Computed values

NpSi3 in P4/mmm by OFR2 => density of states within about 0.4 eV of the Fermi level 0.999 states/eV per atom, largest spin moment on one atom 2.552 μB
ScRuZn5 in P4/mmm, on the lattice of ScRuAl5 by WC => density of states within about 0.2 eV of the Fermi level 0.681 states/eV per atom
Hf2ZrSiO8 in P-42m, #111 by r2SCAN => computed band gap 4.4 eV
Sn4PbSi3 in Amm2, #38 by r2SCAN => density of states within about 0.2 eV of the Fermi level 0.062 states/eV per atom
Ni2CoPb in F-43m, #216, lattice parameters set to Ni2CoSn values by PBEsol+DMFT => largest lasting moment of a d shell in the paramagnet 0.508 μB, largest instantaneous moment of a d shell 1.436 μB, mass enhancement of the quasiparticles 1.780
NaTiSe4 in P21/c, +2% biaxial strain in the (010) plane by DSH => computed smallest direct gap 2.126 eV
La3PbN2 in I4/mmm, #139, lattice parameters set to La3SnN2 values by mBEEF => density of states within about 0.2 eV of the Fermi level 0.534 states/eV per atom
Cs2CuMnI5Cl in Fmm2, #42, parallel spins by PBEsol+U => largest spin moment on one atom 3.938 μB